Simulation summary

ωB97M-V/C-PCM//B3LYP-D4 with no outer waters predicts that [VO(H$_{2}$O)$_{5}$]²⁺ + H$_{2}$PO$_{4}$⁻ = [VO(H$_{2}$PO$_{4}$)(H$_{2}$O)$_{4}$]⁺ + H$_{2}$O (aqueous) (ligand, in any protonation state: phosphate) (remark: the same calculation in ωB97M-V/SMD missed its lab check) has a log₁₀ K$_{bind}$ (25 °C) of 14.4.

r²SCAN predicts that H interstitial in amorphous In-Si-Zn-O (In:Si:Zn = 3:1:2) (charge -1, with H bonded to In at 1.86 Å, In at 2.19 Å, and 2.62 Å from the nearest O) (remark: a learned potential made the glass; this method's wavenumbers just missed their lab check) has a highest harmonic vibrational frequency of H of 1274 cm-1 and a Bader charge of H of -0.42 e.

harmonic transition-state theory on r2SCAN+rVV10//rev-vdW-DF2 predicts that the reaction SiH3CH3* → SiH2CH3* + H* on Ni/Si-terminated NiSi(111) precovered with 6.9 Cl per nm² (1.16 nm² cell) (remark: the same calculation in rev-vdW-DF2 missed its lab check on clean surfaces' barriers; the saddle has no imaginary mode on a rigid slab; the surface itself rearranges; any barrier to entering the layer is left out) has a log10 of the unblocked reaction probability per gas-surface encounter at 300 °C (no blocking by the layer) of -0.9.

HSE06 ΔSCF on r2SCAN geometries gives the O atom (of those within 4 Å) whose 1s level changes most at an O vacancy holding one H (charge +1) in amorphous In-Ga oxide (In:Ga = 1:2) (remark: not checked against measurements; a learned potential made the glass; some sites aren't minima in HSE06; some sites include a lasting rearrangement of the glass) a 1σ scatter in ΔE$_{B}$(O 1s) over 24 sites of 0.50 eV.

PW6B95-D3(BJ)//ωB97X-D3(BJ) predicts that the gas-phase abstraction SiH(N(CH3)2)3 + H → SiH(N(CH2)(CH3))(N(CH3)2)2 + H2 has a ΔH of reaction at 298 K of -57.5 kJ/mol.

r²SCAN gives a Fe substitutional on N in AlTi$_{2}$N [P6$_{3}$/mmc] a Bader charge on Fe of -1.76 e, a Fe magnetic moment of 0 Bohr magnetons, a V$_{rel}$ of 16.0 Å³ and a shortest Fe-Ti interatomic distance of 2.20 Å.

LDA predicts that AlN:P (wurtzite, 2.08% of anion sites substituted) (stress-free, Al48PN47 cell, lowest unconstrained path found for polarization reversal in 48 formula units) (remark: not checked against measurements) has an energy barrier for polarization reversal of 90.7 meV per formula unit.

LAK on r2SCAN geometries predicts that the nearest metal to an H on metal at an O vacancy holding one H (charge -1; with two electrons trapped on metals) in am-Ga$_{2}$O$_{3}$ (remark: such values missed their lab check; a learned potential made the glass; some sites aren't minima in HSE06; some sites include a lasting rearrangement of the glass) has an average magnitude of C_Q(⁷¹Ga) over 24 such Ga sites of 25.2 MHz, a ⁷¹Ga nuclear quadrupole coupling constant C_Q (smallest absolute value, 24 sites with Ga in that position) of 11.4 MHz, a largest magnitude of the ⁷¹Ga quadrupole coupling constant C_Q over 24 sites where the metal is Ga of 47.4 MHz, a 1σ scatter in the magnitude of C_Q(⁷¹Ga) over 24 sites occupied by Ga of 9.1 MHz, a mean ⁷¹Ga quadrupolar coupling strength C_Q (magnitude) over 7 sites bonded to 3 O and 1 H of 23.6 MHz and a mean ⁷¹Ga quadrupolar coupling strength C_Q (magnitude) over 16 sites bonded to 4 O and 1 H of 25.6 MHz.

HSE06 on r2SCAN+rVV10 geometries gives polar orthorhombic (Pca21) ZrO2 with Ca on 6.25% of the cation sites and Ta on 12.5% of the cation sites (stress-free, one quasi-random Zr26Ta4Ca2O64 cell, uniform polarization reversal with the polar and spacer layers swapping roles) (remark: not checked against measurements; the saddle didn't fully converge; the band's highest image may be no saddle; may be too low, as this method's own top may lie elsewhere; another path to the same state is lower) an energy barrier for polarization reversal of 29.9 meV per formula unit.

r²SCAN gives an O atom (bonded to 3 In and 1 Zn; 3.37 Å from the defect) at an O vacancy holding one H (charge +1; as H on metal; the missing O was bonded to 4 In; nearest metals In at 2.0 Å, In at 2.5 Å, In at 2.6 Å, In at 3.4 Å and In at 4.2 Å) in amorphous indium gallium zinc oxide with an atomic ratio of In:Ga:Zn = 10:1:1 (remark: not checked against measurements; a learned potential made the glass; without the cell's charged background, about 0.2 eV higher per unit of positive charge; with the core hole its sign may differ) an O 1s BE shift (initial state only) vs. mean O BE of the defect-free film of 0.68 eV and a defect-induced initial-state shift in the O 1s binding energy of the same atom of 0.12 eV.

r2SCAN on r2SCAN+rVV10 geometries gives an N atom (in C6H18AlN3; bonded to 2 C and Al, and to Si of the surface) of reacted Al(NMe2)3 (turned into C6H18AlClN3 (with Cl from the slab, on Si)) on Si(100)-(2×1), with one Cl on each dimer atom (coverage 0.85 per nm²) (remark: other products may be lower) a ground-state Bader charge of N of -1.57 e, an atoms-in-molecules (AIM) charge on N with the core vacancy present and its charge counted of -1.36 e and a core-hole-induced increase in the adsorbate's Bader electron count (overestimates CT) of 0.22.

r²SCAN predicts that a regular Ge-Ge bond with added H near the interface of nitrided GeO$_{2}$ on Ge(001) (1.1 Å into the Ge from interface 2) (remark: one site in one model; shallow levels aren't counted; the passivant doesn't stay bonded at the defect; the defect moves or rebonds away from this site; its depth differs with its charge) has an equilibrium trap charge state with E$_{F}$ at E$_{v}$ of Ge of 1 e and a stable charge state with the Fermi level at the conduction band minimum of Ge of -1 e.